1. Mo3S4SeTe (space group Cm): r2SCAN+D3(BJ) minimum distance from Mo to its nearest neighbors 2.388 Å, longest center-to-vertex distance in the Mo coordination polyhedron 2.716 Å
2. MoMgSe4 (space group C2/c): r2SCAN+rVV10 minimum distance from Mo to its nearest neighbors 2.301 Å, longest center-to-vertex distance in the Mo coordination polyhedron 2.799 Å
3. wolframite-type magnesium molybdate: DFT-r2SCAN minimum distance from Mo to its nearest neighbors 1.777 Å, longest center-to-vertex distance in the Mo coordination polyhedron 1.879 Å